Zr₄Cu₂In₅ (101̄) [P2/m] by DFT-r2SCAN => vacuum work function 4.5 eV
YRh3In2 [P-3m1], (10-14) surface by DFT-r2SCAN => vacuum work function 4.1 eV
YNiGa (101) [Pnma], spin polarization neglected by DFT-r2SCAN => vacuum work function 3.0 eV
La₂SnTe (101) [I4₁/amd] by DFT-r2SCAN => vacuum work function 3.3 eV
La₅GaSn₂ (111) [I4/mcm] by DFT-r2SCAN => vacuum work function 3.1 eV
Mg₅Pd₂ (0001) [P6₃/mmc] by DFT-r2SCAN => vacuum work function 3.4 eV
Cu5Au4Al [P-1], (122) surface by DFT-r2SCAN => vacuum work function 4.9 eV
TiW₂Re (103) [Immm] by DFT-r2SCAN => vacuum work function 3.9 eV
Co₃Al₂B₂ (101) [Cmmm] by r²SCAN+rVV10 => vacuum work function 5.0 eV
Pd2BiTe [P-6m2], (11-22) surface by RPBE => vacuum work function 4.2 eV
CoB [Pnma], (211) surface, no spin by DFT-r2SCAN => vacuum work function 5.1 eV
LiLaPd2 [Pmmn], (001) surface by DFT-r2SCAN => vacuum work function 2.5 eV
V-phase Ti₄Ni₄Si₇ (312), spin polarization neglected by DFT-r2SCAN => vacuum work function 4.5 eV
KPtGe2 [Cmcm], (010) surface by DFT-r2SCAN => vacuum work function 1.9 eV
VRh₂Be (111) [Fm3̄m] by DFT-r2SCAN => vacuum work function 4.9 eV
Sr₃Bi₂O (130) [Cmcm] by DFT-r2SCAN => vacuum work function 3.7 eV